DFT results

formula & symmetry & system & functional & remark & result \\
\hline
Ca2Ni & Cmcm & (001) surface, 11.9 Å film & HSE06 & - & work function Φ 2.7 eV \\
Ni8Ga2Sb & C2/m, monoclinic & (001) facet, 5.5 Å slab & HSEsol & - & near-Fermi-level density of states (DOS, window half-width ≈ 0.2 eV) 0.651 states/eV per atom \\
Sc3Zr3MnSb2 & P-62m, hexagonal & substitutional rhenium impurity at the manganese site, doped with 25% rhenium & r²SCAN+rVV10 & - & near-Fermi-level density of states (DOS, window half-width ≈ 0.4 eV) 0.839 states/eV per atom; spin polarisation in the vicinity of the Fermi level 25.36 %; net spin magnetisation per cell 8.249 μB; maximum spin magnetic moment on a single atom 3.178 μB \\
Ca2MgAu & P4/mmm, tetragonal & (110) facet, 5.1 Å slab & r²SCAN & - & work function Φ 2.7 eV \\
Fr2PtCl6 & Fm-3m, cubic & substitutional bromine impurity at the chlorine site, 1/24 substitution & HSE06 & doubtful: it includes the strain energy of another functional's geometry & ΔE_sub 0.2 eV \\
Y2IrNi & Amm2, orthorhombic & (110) facet, 8.4 Å slab & MACE-MPA-0 (machine-learned potential) & - & specific surface energy 1.1 J m-2 \\
Au2AgIn2Sn & P-4m2, tetragonal & neutral antisite tin on the silver sublattice, simulation box of 24 atoms & r²SCAN & - & mean outward relaxation of the nearest neighbours around the defect 0.046 Å; displacement d_max of the most displaced host atom 0.185 Å \\
Ni2Au3CuSn6 & P-31m & (11-20) surface, 7.2 Å film & HSE12 & doubtful: it includes the strain energy of another functional's geometry & specific surface energy 0.9 J m-2 \\
Na2TlFeO4 & P2/m & Al substituting for Tl, 1 in 4 & HSE06 & - & calculated largest gap near EF 2.916 eV; calculated energy separation between the highest filled and lowest empty states 2.916 eV; net spin magnetisation per cell 0.000 μB; maximum spin magnetic moment on a single atom 4.180 μB \\
CaPb2O2Cl2 & - & neutral Cl vacancy in a sheet, 35-atom cell & GGA-PBEsol & doubtful: the moment doesn't fit the electron count, so bands are partly filled on this k-mesh & net spin magnetisation per cell 0.504 μB; maximum spin magnetic moment on a single atom 0.010 μB \\
GaAl3As2Sb2 & Pm, monoclinic & - & GGA-PBEsol & - & polycrystalline transverse sound velocity 2.798 km/s; θD^el 313.5 K \\
La2Cl5At & Pm, monoclinic & neutral vacancy on the lanthanum sublattice (next to 1 At and 8 Cl), simulation box of 32 atoms & GGA-PBEsol & - & maximum spin magnetic moment on a single atom 0.749 μB \\
BaSrAg4Sn2S4Se4 & P2, monoclinic & - & GGA-PBEsol & - & calculated energy band gap 0.0 eV \\
K2SrBe2F8 & R-3m, rhombohedral & substitutional lithium impurity at the beryllium site, 1/8 substitution & r²SCAN+rVV10 & - & calculated largest gap near EF 8.149 eV; calculated energy separation between the highest filled and lowest empty states 0.000 eV \\
MnPt5 & Cmmm, orthorhombic & - & r²SCAN & - & near-Fermi-level density of states (DOS, window half-width ≈ 0.2 eV) 0.782 states/eV per atom; spin polarisation in the vicinity of the Fermi level 20.54 %; maximum spin magnetic moment on a single atom 4.032 μB \\
Mg2TeS & Cm, monoclinic & - & TASK & doubtful & reciprocal of the direction-averaged inverse hole effective mass 0.724 mₑ \\